Simulation summary

DFT (r2SCAN) predicts that SrTiSiO5 (space group C2/c) has a mean Bader basin volume (Sr) of 16.0 Å³, a mean Bader basin volume (Ti) of 6.9 Å³, a mean Bader basin volume (Si) of 2.9 Å³ and a mean Bader basin volume (O) of 14.3 Å³.
DFT (r2SCAN) gives Ba2RhIr3Sb4 (space group P-4m2) a mean Bader basin volume (Ba) of 24.2 Å³, a mean Bader basin volume (Rh) of 21.2 Å³, a mean Bader basin volume (Ir) of 24.7 Å³ and a mean Bader basin volume (Sb) of 21.9 Å³.
DFT (r2SCAN) predicts that La2CoGa2 (space group P-1) has a mean Bader basin volume (La) of 24.9 Å³, a mean Bader basin volume (Co) of 18.9 Å³ and a mean Bader basin volume (Ga) of 24.8 Å³.
DFT (r2SCAN) predicts that La2Ni (space group Cmcm) has a mean Bader basin volume (La) of 28.9 Å³ and a mean Bader basin volume (Ni) of 26.9 Å³.
DFT (r2SCAN) predicts that Cr3MnPd12 (space group P4/mmm) has a mean Bader basin volume (Cr) of 10.7 Å³, a mean Bader basin volume (Mn) of 10.8 Å³ and a mean Bader basin volume (Pd) of 16.2 Å³.
DFT (r2SCAN) gives YbYAl6(BO3)8 (space group R32) a mean Bader basin volume (Yb) of 12.3 Å³, a mean Bader basin volume (Y) of 12.4 Å³, a mean Bader basin volume (Al) of 3.2 Å³, a mean Bader basin volume (B) of 1.4 Å³ and a mean Bader basin volume (O) of 12.6 Å³.
r2SCAN+U gives TlCaCeBr6 (space group P-31c) a mean Bader basin volume (Tl) of 34.9 Å³, a mean Bader basin volume (Ca) of 13.9 Å³, a mean Bader basin volume (Ce) of 21.2 Å³ and a mean Bader basin volume (Br) of 44.1 Å³.
DFT (r2SCAN) predicts that CsBiO3 (space group R-3) has a mean Bader basin volume (Cs) of 33.6 Å³, a mean Bader basin volume (Bi) of 13.8 Å³ and a mean Bader basin volume (O) of 16.9 Å³.
DFT (r2SCAN) predicts that BaNiRuP2 (space group I-4m2) has a mean Bader basin volume (Ba) of 25.4 Å³, a mean Bader basin volume (Ni) of 12.1 Å³, a mean Bader basin volume (Ru) of 16.9 Å³ and a mean Bader basin volume (P) of 20.4 Å³.
DFT (r2SCAN) predicts that cubic BaBiO3 (space group Fm-3m) has a mean Bader basin volume (Ba) of 24.7 Å³, a mean Bader basin volume (Bi) of 14.0 Å³ and a mean Bader basin volume (O) of 15.0 Å³.
DFT (r2SCAN) predicts that Bi25O35(AsO4) (space group P1) has a mean Bader basin volume (Bi) of 20.7 Å³, a mean Bader basin volume (As) of 7.6 Å³ and a mean Bader basin volume (O) of 14.4 Å³.
DFT (r2SCAN) gives ZrTiIr2As2 (space group Pm) a mean Bader basin volume (Zr) of 13.6 Å³, a mean Bader basin volume (Ti) of 10.3 Å³, a mean Bader basin volume (Ir) of 22.5 Å³ and a mean Bader basin volume (As) of 19.9 Å³.
DFT (r2SCAN) gives Zr6Ni16Si7 G-phase a mean Bader basin volume (Zr) of 13.8 Å³, a mean Bader basin volume (Ni) of 12.5 Å³ and a mean Bader basin volume (Si) of 12.4 Å³.
r2SCAN+rVV10 predicts that K2Pb2USe6 (space group C2/m) has a mean Bader basin volume (K) of 22.3 Å³, a mean Bader basin volume (Pb) of 26.0 Å³, a mean Bader basin volume (U) of 18.9 Å³ and a mean Bader basin volume (Se) of 38.4 Å³.
DFT (r2SCAN) predicts that Y3TiNi8 (space group R3m) has a mean Bader basin volume (Y) of 14.1 Å³, a mean Bader basin volume (Ti) of 11.7 Å³ and a mean Bader basin volume (Ni) of 14.8 Å³.
DFT (r2SCAN) predicts that Cu3GaSe4 (space group I-42m) has a mean Bader basin volume (Cu) of 14.5 Å³, a mean Bader basin volume (Ga) of 14.7 Å³ and a mean Bader basin volume (Se) of 27.4 Å³.
r2SCAN+rVV10 predicts that K3Pr2HoS6 (space group C2/m) has a mean Bader basin volume (K) of 21.0 Å³, a mean Bader basin volume (Pr) of 19.9 Å³, a mean Bader basin volume (Ho) of 15.6 Å³ and a mean Bader basin volume (S) of 34.3 Å³.
DFT (r2SCAN) predicts that FeRuPtGa (space group F-43m) has a mean Bader basin volume (Fe) of 9.8 Å³, a mean Bader basin volume (Ru) of 16.0 Å³, a mean Bader basin volume (Pt) of 18.7 Å³ and a mean Bader basin volume (Ga) of 10.7 Å³.
r2SCAN+rVV10 gives CsRbCl6 (space group P2/m) a mean Bader basin volume (Cs) of 35.1 Å³, a mean Bader basin volume (Rb) of 27.9 Å³ and a mean Bader basin volume (Cl) of 28.5 Å³.
DFT (r2SCAN) predicts that WPt6Cu5 (space group Cmmm) has a mean Bader basin volume (W) of 12.3 Å³, a mean Bader basin volume (Pt) of 17.0 Å³ and a mean Bader basin volume (Cu) of 10.3 Å³.
DFT (r2SCAN) predicts that Cu8Ge2Si (space group Immm) has a mean Bader basin volume (Cu) of 11.9 Å³, a mean Bader basin volume (Ge) of 15.2 Å³ and a mean Bader basin volume (Si) of 13.3 Å³.
r2SCAN+rVV10 gives C5H9NO2 (space group P212121) a mean Bader basin volume (C) of 7.5 Å³, a mean Bader basin volume (H) of 5.6 Å³, a mean Bader basin volume (O) of 15.6 Å³ and a mean Bader basin volume (N) of 17.6 Å³.
DFT (r2SCAN) gives LaGa2Al2 (space group P4/nmm) a mean Bader basin volume (La) of 23.6 Å³, a mean Bader basin volume (Ga) of 26.8 Å³ and a mean Bader basin volume (Al) of 12.8 Å³.
DFT (r2SCAN) gives Mg3IrPd2Ga3 (space group P-62m) a mean Bader basin volume (Mg) of 5.7 Å³, a mean Bader basin volume (Ir) of 24.7 Å³, a mean Bader basin volume (Pd) of 25.7 Å³ and a mean Bader basin volume (Ga) of 17.1 Å³.